Computed values

Cl on O's site in a stack of amorphous Al2O3 between TaN(001) electrodes with 4.8 more O per nm², 2.0 Å from the electrode's outer plane at interface 1, at a site bonded to 2 Al + 1 Ta, 8.0×10¹³ per cm² by DFT-PBEsol (remark: one site in one model; not checked against measurements) → E^f at E_F of the metal electrode, vs. Cl2 and O2 molecules 3.44 eV
gaseous MoO(Si(OH)3)F3 by ωB97X-D3(BJ) → electric dipole magnitude 1.21 D
quartz (SiO2) (space group No. 154), Al_Si defect, charge -1, atom: Si with 4 O at 1.58 to 1.64 Å, 3.1 Å from the defect by PBEsol ΔSCF on r2SCAN geometries (remark: such values missed their lab check; the frozen core may make Si's shifts 10 to 20% too large) → binding-energy shift of the Si 2p photoemission peak from its position in the defect-free material -1.32 eV
single gas-phase pair of neutral Si and Cu atoms, lowest state found, impact parameter b = 0, vs. E_cm by scalar-relativistic PBE0 (remark: not checked against measurements) → classical turning point at 1 eV 1.639 Å, classical turning point at 3 eV 1.544 Å, classical turning point at 10 eV 1.351 Å, classical turning point at 30 eV 1.123 Å, classical turning point at 100 eV 0.880 Å, classical turning point at 300 eV 0.680 Å
bare TiN(100) surface versus an amorphous SiO2 surface with 4.1 OH per nm², initial uptake of tricarbonyl(trimethylenemethane)ruthenium after the inhibitor butylphosphonic acid (100 Pa; a full layer wherever it stays), partial pressure of the precursor: 10 Pa by transition-state theory on r2SCAN+rVV10 (no better than guessing on published processes) (remark: this method missed its lab check on sticking probabilities; first steps on ideal surfaces, not a film's selectivity; one patch of a glass that a learned potential made; the reference surface relaxed to a lower form; the slab has a lower form; this approach missed its lab check on selectivity; uptake on SiO2 may be too high; uptake on TiN(100) may be too low) → log10 of the uptake rate on TiN(100) over that on SiO2 at 150 °C -92.0, log10 of the uptake rate on TiN(100) over that on SiO2 at 250 °C -74.6, log10 of the uptake rate on TiN(100) over that on SiO2 at 350 °C -62.7
monoclinic ZrO2, H_i defect, +1 charge state, excluding phonon scattering by free carriers, isotropic average by HSE06 (partly with r2SCAN force constants) + T-matrix and Boltzmann transport (remark: the same calculation in r2SCAN missed its lab check on dopants that give free carriers; the defect's scattering is probably a little low; the host's anharmonic force constants fit less well than usual) → phonon thermal conductivity at room temperature and a defect density of 1 × 10¹⁷ cm⁻³ 11.1 W m-1 K-1, phononic thermal conductivity at room temperature with 1 × 10¹⁸ defects per cubic centimeter 11.1 W m-1 K-1, lattice thermal conductivity at room temperature for a defect concentration of 1 × 10¹⁹ cm⁻³ 11.1 W m-1 K-1, lattice heat conductivity for 1 × 10²⁰ defects per cubic centimetre at room temperature 10.7 W m-1 K-1, κ_L at room temperature with 1 × 10²¹ defects/cm³ 8.82 W m-1 K-1
first transition state in the aqueous cleavage of the B-O bond of BF2-OSi(OH)3 (a cluster model of borosilicate glass) by HF, 3 further explicit waters, etchant at 1 mol/L, associative path; at this point: B-F forms and H transfer by B3LYP-D4/C-PCM → B–O distance to the leaving group 1.344 Å, imag. freq. (abs. value) 95 cm-1, interatomic distance r(B-F) for the developing bond 2.216 Å, attack angle relative to the bond to the leaving group 98 deg
low-density a-InGaZnO4 model with ρ = 5.53 g·cm⁻³, Zn atom (neighbours O at 1.87, 1.94, 1.95 and 2.06 Å; nearest metal Ga at 2.87 Å; 3.35 Å from the defect) at interstitial H (charge 0; as H on metal; nearest metals Zn at 1.8 Å, Zn at 1.8 Å, Zn at 2.5 Å, Zn at 2.6 Å and Ga at 2.8 Å) by DFT-r2SCAN (remark: a learned potential made the glass; the structure isn't a minimum in HSE06; the isotropic part lacks core polarization; this form is never the stable one in HSE06) → isotropic ⁶⁷Zn hyperfine coupling constant -6.3 MHz, ⁶⁷Zn hyperfine tensor eigenvalue closest to zero -3.9 MHz, ⁶⁷Zn hyperfine coupling A_yy (intermediate-magnitude principal value) -7.0 MHz, largest-magnitude principal value of the ⁶⁷Zn hyperfine tensor -8.0 MHz